Relaxed structures from a DFT study of the reaction Si2H6* + Cl* → SiH3SiH2* + HCl* on Ni/Si-terminated NiSi(111) precovered with 6.9 Cl per nm²

They can include metastable forms and reference structures, such as a clean host or a free molecule. Learned potentials proposed many of the starting structures, and made any amorphous part.

A slab (Cl8Ni42Si48), relaxed in rev-vdW-DF2 with the first 51 atoms held:
98
Lattice="12.2077 0 0 -3.6401 9.4845 0 0 0 27.5" pbc="T T F"
Si 10.925 0.632 6
Si 5.643 3.794 6
Si 0.36 6.955 6
Ni 10.224 2.833 6.214
Ni 4.942 5.995 6.214
Ni -0.341 9.156 6.214
Si 5.426 0.475 6.349
Si 0.144 3.637 6.349
Si 7.069 6.798 6.349
Si 1.746 1.488 6.425
Si 8.671 4.65 6.425
Si 3.389 7.811 6.425
Ni 3.874 2.291 6.56
Ni -1.409 5.453 6.56
Ni 5.516 8.614 6.56
Si 8.455 1.331 6.774
Si 3.172 4.492 6.774
Si -2.11 7.654 6.774
Ni 6.365 2.25 7.511
Ni 1.083 5.412 7.511
Ni 8.008 8.573 7.511
Ni -0.119 1.743 7.78
Ni 6.806 4.905 7.78
Ni 1.523 8.066 7.78
Si 9.998 2.662 8.517
Si 4.716 5.824 8.517
Si -0.567 8.985 8.517
Ni 2.372 1.702 8.731
Ni 9.297 4.863 8.731
Ni 4.015 8.025 8.731
Si 6.102 0.357 8.942
Si 4.499 2.505 8.866
Si 0.82 3.518 8.942
Si -0.783 5.667 8.866
Si 7.745 6.68 8.942
Si 6.142 8.828 8.866
Ni 8.229 1.16 9.077
Ni 2.947 4.321 9.077
Ni -2.336 7.483 9.077
Si 0.603 0.2 9.291
Si 7.528 3.361 9.291
Si 2.246 6.522 9.291
Ni 10.721 1.119 10.028
Ni 5.438 4.28 10.028
Ni 0.156 7.441 10.028
Ni 4.236 0.612 10.296
Ni -1.046 3.773 10.296
Ni 5.879 6.934 10.296
Si 2.147 1.531 11.033
Si 9.072 4.692 11.033
Si 3.789 7.854 11.033
Ni 6.724 0.606 11.229
Ni 8.366 6.907 11.187
Ni 1.421 3.751 11.271
Si 8.86 1.379 11.418
Si 5.153 2.406 11.4
Si 3.566 4.553 11.417
Si -0.125 5.559 11.397
Si -1.709 7.69 11.419
Ni 0.395 0.001 11.538
Si 6.803 8.717 11.457
Ni 7.314 3.213 11.584
Ni 2.037 6.371 11.572
Si -0.329 2.212 11.777
Si 6.609 5.411 11.763
Si 1.341 8.569 11.764
Ni 9.694 3.112 12.75
Ni -0.842 9.416 12.725
Ni 3.299 2.63 12.831
Ni -1.996 5.788 12.833
Ni 4.416 6.269 12.783
Ni 4.936 8.95 12.863
Si 8.214 6.693 13.533
Si 6.573 0.34 13.571
Ni 5.73 2.493 13.58
Si 1.272 3.406 13.636
Ni 0.489 5.627 13.557
Ni 7.424 8.882 13.64
Si 0.905 0.29 13.873
Ni -0.562 1.936 13.948
Ni 6.447 5.048 13.905
Ni 1.159 8.217 13.921
Si 7.802 3.134 13.997
Si 2.532 6.344 14.014
Si -0.996 7.411 14.096
Si 9.505 1.098 14.2
Si 4.269 4.261 14.152
Si 4.163 0.984 14.273
Si -1.096 4.176 14.267
Si 5.865 7.317 14.281
Cl 7.595 4.292 15.856
Cl 2.257 7.433 15.913
Cl -1.608 7.538 16.104
Cl 3.827 4.334 16.211
Cl 3.813 1.011 16.314
Cl 9.048 1.169 16.261
Cl -1.218 4.13 16.339
Cl 5.699 7.318 16.346
